Relaxed structures from a DFT study of Zr at the Σ27 (115)[1-10] symmetric tilt grain boundary in fcc Cu

They can include metastable forms and reference structures, such as a clean host or a free molecule. Learned potentials proposed many of the starting structures, and made any amorphous part.

A slab (Cu215Zr), relaxed in r2SCAN with the first 30 atoms held:
216
Lattice="7.5851 0 0 0 13.1378 0 0 0 37.52" pbc="T T F"
Cu 1.266 6.223 17.369
Cu 3.794 6.223 17.369
Cu 6.323 6.223 17.369
Cu 1.266 12.188 17.697
Cu 3.794 12.188 17.697
Cu 6.323 12.188 17.697
Cu 0.002 4.132 17.846
Cu 2.53 4.132 17.846
Cu 5.058 4.132 17.846
Cu 1.266 9.626 17.923
Cu 3.794 9.626 17.923
Cu 6.323 9.626 17.923
Cu 0.002 1.092 18.563
Cu 2.53 1.092 18.563
Cu 5.058 1.092 18.563
Cu 0.002 7.661 18.952
Cu 2.53 7.661 18.952
Cu 5.058 7.661 18.952
Cu 1.266 3.057 19.593
Cu 3.794 3.057 19.593
Cu 6.323 3.057 19.593
Cu 0.002 10.701 19.669
Cu 2.53 10.701 19.669
Cu 5.058 10.701 19.669
Cu 1.266 5.619 19.819
Cu 3.794 5.619 19.819
Cu 6.323 5.619 19.819
Cu 1.266 12.792 20.146
Cu 3.794 12.792 20.146
Cu 6.323 12.792 20.146
Cu 2.512 5.335 6.495
Cu 5.041 5.335 6.495
Cu 7.569 5.335 6.495
Cu 1.251 9.743 7.047
Cu 3.78 9.743 7.047
Cu 6.308 9.743 7.047
Cu 2.514 2.806 7.162
Cu 5.043 2.806 7.161
Cu 7.571 2.806 7.161
Cu 1.256 0.558 7.467
Cu 3.784 0.558 7.466
Cu 6.312 0.558 7.466
Cu 1.25 7.218 7.537
Cu 3.778 7.218 7.538
Cu 6.306 7.218 7.538
Cu 2.515 11.55 8.202
Cu 5.043 11.55 8.201
Cu 7.571 11.55 8.202
Cu 1.249 4.643 8.419
Cu 3.777 4.643 8.419
Cu 6.306 4.643 8.419
Cu 2.516 8.921 8.934
Cu 5.045 8.921 8.934
Cu 7.573 8.921 8.934
Cu 1.248 2.261 9.216
Cu 3.776 2.261 9.216
Cu 6.305 2.261 9.216
Cu 2.516 6.473 9.624
Cu 5.044 6.473 9.625
Cu 7.572 6.473 9.624
Cu 1.25 13.012 9.818
Cu 3.778 13.012 9.818
Cu 6.307 13.012 9.818
Cu 1.256 10.632 10.334
Cu 3.784 10.632 10.333
Cu 6.313 10.632 10.333
Cu 2.515 4 10.491
Cu 5.044 4 10.491
Cu 7.572 4 10.491
Cu 1.256 8.223 10.974
Cu 3.784 8.223 10.974
Cu 6.312 8.223 10.974
Cu 2.517 1.516 11.254
Cu 5.045 1.516 11.255
Cu 7.574 1.516 11.254
Cu 1.258 5.774 11.68
Cu 3.786 5.774 11.681
Cu 6.315 5.774 11.68
Cu 2.521 12.274 11.888
Cu 5.05 12.274 11.888
Cu 7.578 12.274 11.888
Cu 2.526 9.913 12.442
Cu 5.054 9.914 12.443
Cu 7.583 9.913 12.442
Cu 1.259 3.221 12.522
Cu 3.787 3.222 12.522
Cu 6.316 3.221 12.522
Cu 2.527 7.495 12.996
Cu 5.055 7.495 12.996
Cu 7.584 7.495 12.996
Cu 1.257 0.788 13.368
Cu 3.785 0.788 13.369
Cu 6.314 0.788 13.369
Cu 0 4.984 13.67
Cu 2.528 4.985 13.67
Cu 5.057 4.985 13.67
Cu 1.263 11.582 14.011
Cu 3.791 11.582 14.012
Cu 6.32 11.582 14.011
Cu 1.267 9.148 14.481
Cu 3.795 9.148 14.481
Cu 6.324 9.147 14.481
Cu 2.526 2.526 14.599
Cu 5.054 2.526 14.599
Cu 7.583 2.526 14.599
Cu 1.269 6.678 14.953
Cu 3.797 6.677 14.954
Cu 6.325 6.677 14.954
Cu 2.524 0.129 15.627
Cu 5.052 0.129 15.627
Cu 7.581 0.129 15.627
Cu 1.265 4.364 15.724
Cu 3.794 4.363 15.724
Cu 6.322 4.363 15.724
Cu 0.001 10.745 16.03
Cu 2.529 10.745 16.03
Cu 5.058 10.745 16.03
Cu 0.006 8.187 16.424
Cu 2.535 8.187 16.424
Cu 5.063 8.187 16.424
Cu 1.263 2.101 16.737
Cu 3.791 2.099 16.736
Cu 6.32 2.099 16.736
Cu 1.263 8.667 20.78
Cu 3.791 8.669 20.78
Cu 6.32 8.668 20.78
Cu 0.006 1.616 21.089
Cu 2.534 1.616 21.089
Cu 5.063 1.618 21.089
Cu 0.002 4.178 21.485
Cu 2.53 4.178 21.485
Cu 5.059 4.176 21.481
Cu 1.266 10.928 21.79
Cu 3.794 10.93 21.791
Cu 6.322 10.93 21.791
Cu 2.523 6.701 21.894
Cu 5.052 6.701 21.896
Cu 7.581 6.701 21.894
Cu 1.267 0.106 22.559
Cu 3.798 0.107 22.559
Cu 6.323 0.107 22.56
Cu 2.525 9.094 22.921
Cu 5.054 9.096 22.921
Cu 7.584 9.094 22.921
Cu 1.266 2.578 23.031
Cu 3.793 2.579 23.028
Cu 6.325 2.579 23.029
Cu 1.263 5.017 23.499
Cu 3.793 5.016 23.501
Cu 6.318 5.018 23.5
Cu 2.528 11.549 23.841
Cu 5.056 11.547 23.845
Cu 7.584 11.549 23.841
Cu 1.258 7.359 24.162
Cu 3.786 7.361 24.158
Cu 6.314 7.362 24.159
Cu 2.526 0.923 24.514
Cu 5.054 0.929 24.514
Cu 7.582 0.924 24.515
Cu 1.258 9.794 25.006
Cu 3.785 9.787 25.004
Cu 6.316 9.788 25.005
Cu 2.524 3.348 25.066
Cu 5.054 3.348 25.058
Cu 7.583 3.348 25.065
Cu 2.527 5.707 25.624
Cu 5.053 5.711 25.634
Cu 7.577 5.707 25.623
Cu 1.256 12.344 25.83
Cu 3.786 12.342 25.829
Cu 6.312 12.342 25.83
Cu 2.516 8.088 26.278
Cu 5.045 8.085 26.286
Cu 7.575 8.088 26.278
Cu 1.255 1.655 26.535
Cu 3.78 1.659 26.531
Cu 6.313 1.658 26.532
Cu 2.513 10.579 27.034
Cu 5.042 10.566 27.034
Cu 7.571 10.578 27.034
Cu 1.255 4.066 27.169
Cu 3.793 4.06 27.162
Cu 6.303 4.06 27.162
Cu 1.255 6.446 27.714
Cu 3.778 6.443 27.715
Cu 6.319 6.443 27.716
Cu 2.513 13.041 27.886
Cu 7.572 13.044 27.885
Cu 5.042 13.063 27.869
Cu 1.246 8.822 28.323
Cu 3.765 8.841 28.32
Cu 6.312 8.841 28.32
Cu 2.516 2.344 28.574
Cu 7.571 2.344 28.573
Cu 5.044 2.362 28.58
Cu 1.244 11.22 29.108
Cu 3.781 11.244 29.095
Cu 6.294 11.245 29.095
Cu 2.556 4.906 29.286
Cu 7.531 4.901 29.283
Cu 5.043 4.962 29.339
Cu 3.777 0.644 29.972
Cu 6.3 0.642 29.97
Cu 1.247 0.661 29.978
Cu 3.833 7.135 30.071
Cu 6.234 7.136 30.072
Zr 1.241 7.011 30.335
Cu 2.531 9.438 30.394
Cu 5.035 9.397 30.382
Cu 7.539 9.435 30.395
Cu 3.776 3.131 30.494
Cu 6.306 3.131 30.494
Cu 1.25 3.186 30.477
Cu 2.507 11.927 31.038
Cu 5.036 11.904 31.035
Cu 7.565 11.926 31.038

A slab (Cu215Zr), relaxed in r2SCAN with the first 30 atoms held:
216
Lattice="7.5851 0 0 0 13.1378 0 0 0 37.52" pbc="T T F"
Cu 1.266 6.223 17.369
Cu 3.794 6.223 17.369
Cu 6.323 6.223 17.369
Cu 1.266 12.188 17.697
Cu 3.794 12.188 17.697
Cu 6.323 12.188 17.697
Cu 0.002 4.132 17.846
Cu 2.53 4.132 17.846
Cu 5.058 4.132 17.846
Cu 1.266 9.626 17.923
Cu 3.794 9.626 17.923
Cu 6.323 9.626 17.923
Cu 0.002 1.092 18.563
Cu 2.53 1.092 18.563
Cu 5.058 1.092 18.563
Cu 0.002 7.661 18.952
Cu 2.53 7.661 18.952
Cu 5.058 7.661 18.952
Cu 1.266 3.057 19.593
Cu 3.794 3.057 19.593
Cu 6.323 3.057 19.593
Cu 0.002 10.701 19.669
Cu 2.53 10.701 19.669
Cu 5.058 10.701 19.669
Cu 1.266 5.619 19.819
Cu 3.794 5.619 19.819
Cu 6.323 5.619 19.819
Cu 1.266 12.792 20.146
Cu 3.794 12.792 20.146
Cu 6.323 12.792 20.146
Cu 2.512 5.334 6.495
Cu 5.04 5.334 6.495
Cu 7.569 5.334 6.495
Cu 1.251 9.743 7.047
Cu 3.779 9.743 7.046
Cu 6.308 9.743 7.047
Cu 2.514 2.806 7.161
Cu 5.043 2.806 7.161
Cu 7.571 2.806 7.161
Cu 1.255 0.557 7.466
Cu 3.783 0.558 7.466
Cu 6.312 0.558 7.466
Cu 1.249 7.218 7.538
Cu 3.778 7.218 7.537
Cu 6.306 7.218 7.538
Cu 2.515 11.55 8.202
Cu 5.043 11.55 8.202
Cu 7.571 11.55 8.202
Cu 1.249 4.642 8.419
Cu 3.777 4.642 8.419
Cu 6.305 4.642 8.419
Cu 2.516 8.921 8.934
Cu 5.044 8.921 8.934
Cu 7.573 8.921 8.935
Cu 1.248 2.26 9.215
Cu 3.777 2.26 9.215
Cu 6.305 2.26 9.215
Cu 2.515 6.473 9.624
Cu 5.043 6.473 9.624
Cu 7.572 6.473 9.625
Cu 1.25 13.012 9.818
Cu 3.779 13.012 9.818
Cu 6.307 13.012 9.818
Cu 1.256 10.632 10.333
Cu 3.784 10.632 10.334
Cu 6.312 10.632 10.333
Cu 2.515 4 10.491
Cu 5.044 4 10.491
Cu 7.572 4 10.491
Cu 1.256 8.223 10.974
Cu 3.784 8.223 10.974
Cu 6.312 8.223 10.974
Cu 2.517 1.516 11.254
Cu 5.046 1.516 11.254
Cu 7.574 1.516 11.255
Cu 1.258 5.774 11.68
Cu 3.786 5.774 11.681
Cu 6.314 5.774 11.68
Cu 2.521 12.274 11.887
Cu 5.049 12.273 11.887
Cu 7.578 12.274 11.887
Cu 2.526 9.913 12.443
Cu 5.054 9.913 12.443
Cu 7.583 9.913 12.441
Cu 1.259 3.222 12.522
Cu 3.787 3.221 12.522
Cu 6.316 3.221 12.522
Cu 2.527 7.495 12.996
Cu 5.055 7.495 12.996
Cu 7.584 7.495 12.996
Cu 1.257 0.788 13.369
Cu 3.785 0.788 13.368
Cu 6.314 0.788 13.369
Cu 0 4.985 13.67
Cu 2.529 4.985 13.671
Cu 5.057 4.984 13.671
Cu 1.262 11.582 14.011
Cu 3.791 11.583 14.012
Cu 6.319 11.582 14.011
Cu 1.266 9.148 14.481
Cu 3.795 9.148 14.482
Cu 6.324 9.148 14.482
Cu 2.526 2.526 14.599
Cu 5.054 2.526 14.599
Cu 7.583 2.526 14.6
Cu 1.269 6.677 14.953
Cu 3.797 6.678 14.954
Cu 6.325 6.677 14.953
Cu 2.523 0.129 15.627
Cu 5.052 0.129 15.627
Cu 7.58 0.129 15.625
Cu 1.264 4.363 15.723
Cu 3.793 4.364 15.723
Cu 6.321 4.363 15.724
Cu 0.001 10.745 16.03
Cu 2.529 10.746 16.029
Cu 5.058 10.745 16.03
Cu 0.006 8.186 16.424
Cu 2.534 8.188 16.424
Cu 5.063 8.187 16.425
Cu 1.263 2.1 16.736
Cu 3.791 2.1 16.736
Cu 6.319 2.099 16.736
Cu 1.263 8.679 20.776
Cu 3.791 8.676 20.777
Cu 6.321 8.679 20.776
Cu 0.006 1.615 21.088
Cu 2.534 1.614 21.087
Cu 5.063 1.614 21.087
Cu 0.002 4.173 21.479
Cu 2.529 4.171 21.479
Cu 5.059 4.172 21.477
Cu 1.262 10.944 21.798
Cu 3.792 10.94 21.787
Cu 6.324 10.944 21.798
Cu 2.522 6.706 21.877
Cu 5.053 6.707 21.876
Cu 7.581 6.702 21.878
Cu 1.266 0.118 22.573
Cu 3.796 0.114 22.569
Cu 6.327 0.117 22.573
Cu 2.526 9.109 22.916
Cu 5.051 9.109 22.915
Cu 7.58 9.107 22.913
Cu 1.266 2.573 23.032
Cu 3.795 2.571 23.027
Cu 6.324 2.572 23.032
Cu 1.265 5.012 23.483
Cu 3.791 5.018 23.476
Cu 6.318 5.011 23.484
Cu 2.529 11.561 23.846
Cu 5.055 11.561 23.845
Cu 7.584 11.569 23.865
Cu 1.255 7.363 24.125
Cu 3.783 7.362 24.127
Cu 6.31 7.363 24.124
Cu 2.527 0.921 24.541
Cu 5.054 0.922 24.54
Cu 7.583 0.92 24.554
Cu 1.258 9.801 24.996
Cu 3.786 9.806 24.999
Cu 6.314 9.8 24.994
Cu 2.536 3.341 25.053
Cu 5.044 3.343 25.052
Cu 7.583 3.336 25.058
Cu 2.523 5.704 25.589
Cu 5.047 5.705 25.588
Cu 7.577 5.697 25.583
Cu 3.786 12.325 25.848
Cu 1.263 12.343 25.876
Cu 6.308 12.343 25.877
Cu 2.519 8.09 26.238
Cu 5.044 8.091 26.239
Cu 7.574 8.072 26.233
Cu 3.789 1.633 26.583
Cu 1.274 1.68 26.572
Cu 6.301 1.68 26.572
Cu 1.264 4.076 27.141
Cu 6.307 4.076 27.141
Cu 7.57 10.513 27.056
Cu 2.51 10.553 27.055
Cu 5.049 10.552 27.055
Cu 3.785 4.045 27.154
Cu 1.255 6.429 27.642
Cu 3.78 6.435 27.645
Cu 6.304 6.43 27.642
Cu 2.569 12.994 27.962
Cu 4.992 12.99 27.961
Cu 1.253 8.736 28.303
Cu 6.299 8.735 28.304
Cu 3.776 8.785 28.308
Zr 7.573 13.083 28.254
Cu 2.492 2.377 28.622
Cu 5.075 2.374 28.622
Cu 7.577 2.566 28.684
Cu 2.533 4.979 29.241
Cu 5.029 4.979 29.242
Cu 1.295 10.972 29.198
Cu 6.26 10.972 29.2
Cu 3.777 11.107 29.166
Cu 7.573 5.06 29.265
Cu 3.781 0.732 30.012
Cu 3.783 7.041 30.041
Cu 1.271 7.048 30.066
Cu 6.295 7.05 30.067
Cu 1.322 0.991 30.36
Cu 6.239 0.989 30.36
Cu 2.537 9.226 30.414
Cu 5.02 9.226 30.415
Cu 7.57 9.207 30.388
Cu 3.782 3.201 30.504
Cu 1.263 3.422 30.562
Cu 6.3 3.419 30.562
Cu 7.572 12.118 30.886
Cu 2.506 12.024 30.97
Cu 5.05 12.022 30.974
